compound	space group	case	method	remark	energy of formation [eV per atom]
Ge7C	P3m1, trigonal	-	DFT-PBE	-	0.4
WReS4	P-6m2, hexagonal	-	PET-OMat-S (machine-learned potential)	doubtful: it includes the strain energy of another functional's geometry	-0.5
Sn3C4Si3	P1	-	DFT-PBEsol	-	0.6
ZrSnO4	-	2D sheet	AM05	-	-2.2
Mn4SnN4	P-43m, cubic	-	PET-OMat-S (machine-learned potential)	-	-0.1
Mg3Al2O6	R3m, rhombohedral	-	DFT (r2SCAN)	doubtful: it includes the strain energy of another functional's geometry	-3.1
AlInN2	P3m1	-	DFT (LDA)	doubtful: it includes the strain energy of another functional's geometry	-0.7
B2 CoFe	Pm-3m, cubic	-	revTPSS	-	-0.1